Calculations on CrTe<sub>5</sub> (P2/m) (scheme: MBD-FI, parts: layers) with HSE06+TS (on r²SCAN+rVV10's structures) yield an interlayer binding energy at the HSE06+TS level of 23.01 meV/Å².

With HSE06+TS (on r²SCAN+D4's structures), we obtain for ZrOTe (P4/nmm) (scheme: MBD-FI, parts: layers) an interlayer binding energy at the HSE06+TS level of 36.7 meV/Å².

Calculations on RhGeTe<sub>4</sub> (C2/m) (scheme: MBD-FI, parts: layers) with HSE06+TS (on r²SCAN+rVV10's structures, with its gain from restacking) yield an interlayer binding energy at the HSE06+TS level of 36.35 meV/Å².

With HSE06+TS, we obtain for In<sub>3</sub>Te<sub>4</sub> (R-3m) (scheme: MBD-FI, parts: layers) an interlayer binding energy at the HSE06+TS level of 19.5 meV/Å².

With HSE06+TS (on r²SCAN+rVV10's structures), we obtain for Sn<sub>3</sub>As<sub>2</sub>Te<sub>2</sub>S<sub>4</sub> (R-3m) (scheme: MBD-FI, parts: layers) an interlayer binding energy at the HSE06+TS level of 16.3 meV/Å².

With HSE06+TS (on r²SCAN+rVV10's structures), we obtain for GaTeBr (Pnnm) (scheme: MBD-FI, parts: layers) an interlayer binding energy at the HSE06+TS level of 11.9 meV/Å².

With HSE06+TS (on r²SCAN+D4's structures), we obtain for SmSI-type hafnium chloronitride (scheme: MBD-FI, parts: layers) an interlayer binding energy at the HSE06+TS level of 23.0 meV/Å².

Calculations on Si2Se (Cmcm) (scheme: MBD-FI, parts: layers) with HSE06+TS yield an interlayer binding energy at the HSE06+TS level of 16.7 meV/Å².